bare a-HfO2 slab, ligand transfer O* + Hhfac → O-H* + hfac*, which hands hfac to a top Hf atom (originally bonded to 5 O), surface area of 1.19 nm² per cell by r²SCAN+rVV10 (remark: one patch of a glass that a learned potential made) → zero-point correction to the adsorption energy before reaction -0.03 eV, zero-point correction to the reaction energy (from the separated reactants to the product) -0.01 eV
silanol-terminated SiO2(101) in the α-cristobalite structure, αOH = 4.9 OH/nm² (single silanols only), reaction O-H* + ZrCl4 → O-ZrCl3* + HCl (first ligand exchange), A = 1.63 nm² per surface cell by r²SCAN+rVV10 → zero-point correction to the adsorption energy before reaction 0.04 eV, zero-point correction to the reaction energy (from the separated reactants to the separated products) -0.11 eV
otherwise chlorine-covered silicon (001)-(2×1) surface, reaction B2H6(g) → BH3* + BH3(g) (dissociative adsorption) at the two atoms of one dimer (bare Si and bare Si), A = 2.36 nm² per surface cell by r²SCAN+rVV10 → zero-point correction to the adsorption energy before reaction 0.03 eV, zero-point correction to the reaction energy (from the separated reactants to the separated products) -0.18 eV
adsorbate-free GaAs(001)-β2(2×4), reaction CBr4(g) → CBr3* + Br* (dissociative adsorption; CBr3 goes to the As atom and Br to the Ga atom) at a threefold atom at the trench's edge and the dimer atom that it bears (bare Ga and bare As), A = 2.55 nm² per surface cell by r²SCAN+rVV10 → zero-point correction to the adsorption energy before reaction 0.00 eV, zero-point correction to the reaction energy (from the separated reactants to the product) 0.02 eV
clean Ge(001)-(2×1) surface, reaction GeCl2(g) → GeCl2* (addition to dangling bonds; the Ge atom bridges the two sites) at the two atoms of one dimer (bare Ge and bare Ge), A = 2.56 nm² per surface cell by r²SCAN+rVV10 (remark: one of the step's bonds has already formed) → zero-point correction to the adsorption energy before reaction 0.02 eV
hydroxylated wurtzite ZnO(10-10), with 3.0 terminal OH, 3.0 bridging OH and 3.0 H2O per nm², reaction O-H* + ZrCl4 → O-ZrCl3* + HCl (first ligand exchange), A = 1.34 nm² per surface cell by r²SCAN+rVV10 (remark: other bonds change too) → zero-point correction to the adsorption energy before reaction 0.01 eV, zero-point correction to the reaction energy (from the separated reactants to the separated products) -0.08 eV
bare a-InGaZnO4 slab, etch step HCl(g) → Cl (on 2 Zn) + H (on 1 O) (HCl splitting its H-Cl bond, starting over Ga and O), surface area of 1.16 nm² per cell by r²SCAN+rVV10 (remark: one patch of a glass that a learned potential made) → zero-point correction to the adsorption energy before reaction 0.03 eV, zero-point correction to the reaction energy (from the separated reactants to the product) 0.15 eV
hydroxylated rutile-SnO2(110) carrying 4.7 terminal OH nm⁻² and 4.7 bridging OH nm⁻², reaction O-H* + SnCl4 → O-SnCl3* + HCl (first ligand exchange), A = 1.29 nm² per surface cell by r²SCAN+rVV10 (remark: sensitive to the slab's thickness) → zero-point correction to the adsorption energy before reaction 0.01 eV, zero-point correction to the reaction energy (from the separated reactants to the separated products) -0.15 eV
bare GaN(0001)-2×2 surface with Ga adatoms, reaction GaCl3(g) → GaCl2* + Cl* (dissociative adsorption; GaCl2 goes to the Ga adatom and Cl to the Ga rest atom) at an adatom and the nearest rest atom (bare Ga and bare Ga), A = 1.05 nm² per surface cell by r²SCAN+rVV10 → zero-point correction to the adsorption energy before reaction 0.03 eV, zero-point correction to the reaction energy (from the separated reactants to the product) 0.02 eV
clean Cu(111) slab, etch step HBr(g) → Br (on 3 Cu) + H (on 3 Cu) (HBr breaking its H-Br bond), surface area of 0.88 nm² per cell by r²SCAN+rVV10 → zero-point correction to the adsorption energy before reaction 0.01 eV, zero-point correction to the reaction energy (from the separated reactants to the product) 0.02 eV
clean (0001) face of beta-Si3N4, etch step COF2(g) → COF (on 1 N and 1 Si) + F (on 1 Si) (COF2 breaking its C-F bond), simulation cell of 1.50 nm² by r²SCAN+rVV10 (remark: the path starts from an adduct; the surface is metastable, as it has a lower form) → zero-point correction to the adsorption energy before reaction 0.07 eV
Cl-terminated rutile TiO2(110) with terminal and bridging chlorine coverages of 2.6 and 2.6 nm⁻², respectively, etch step *TiCl + HCl(g) → *TiCl-Cl + H (on 1 O) (HCl splitting its H-Cl bond), surface area of 1.15 nm² per cell by r²SCAN+rVV10 (remark: includes the strain of a crowded layer; sensitive to the slab's thickness) → zero-point correction to the adsorption energy before reaction 0.03 eV
Si0.5Ge0.5(100)-(2×1), with one Cl on each dimer atom, etch step (*Si)2GeCl2 + Cl(g) → (*Si)GeCl3 + *Si• (Cl• breaking the Ge-Si back bond, from the Ge side; once the site has reacted with 1 Cl2), at a site where one Ge atom starts bonded to Cl at 2.14, Cl at 2.24, Si at 2.37, Si at 2.46 Å, 1.22 nm² cell by r²SCAN+rVV10 (remark: includes the strain of a crowded layer; one random arrangement of the alloy; without the halogen atom's spin-orbit coupling) → zero-point correction to the adsorption energy before reaction 0.01 eV
fivefold-coordinated site on GaF3(01-12), ligand transfer F* + AlCl(CH3)2 → Cl* + AlF(CH3)2, which hands Cl to a top Ga atom (originally bonded to 5 F), surface area of 2.01 nm² per cell by r²SCAN+rVV10 → zero-point correction to the adsorption energy before reaction 0.05 eV